{"compound": "InGaSSe", "space_group": "P-6m2", "method": "r2SCAN+D3(BJ)", "computed lowest direct bandgap [eV]": 1.078}
{"compound": "Mg2TlAlCl8", "space_group": "Cmmm", "system": "pressure: 1.5 GPa", "method": "HSE06@PBE", "computed lowest direct bandgap [eV]": 3.674}
{"compound": "Sr2ZrSnO6", "space_group": "P4/mmm", "method": "HSE06@PBE", "computed lowest direct bandgap [eV]": 5.554}
{"compound": "GeSi3", "space_group": "P-3m1", "method": "r2SCANh", "computed lowest direct bandgap [eV]": 1.385}
{"compound": "Y2InGaSe6", "space_group": "P-6m2", "system": "pressure: 2 GPa", "method": "HSE06", "computed lowest direct bandgap [eV]": 0.426}
{"compound": "K2TiCl6", "space_group": "P21/c", "system": "on the lattice of K2SnCl6", "method": "PBE", "computed lowest direct bandgap [eV]": 2.284}
{"compound": "Ge2In2O5", "space_group": "P-3m1", "system": "fixed Ge2Ga2O5 cell", "method": "r2SCAN", "computed lowest direct bandgap [eV]": 1.092}
{"compound": "In2AlSbAs2", "space_group": "Imm2", "method": "PBEsol+D3(BJ)", "computed lowest direct bandgap [eV]": 0.157}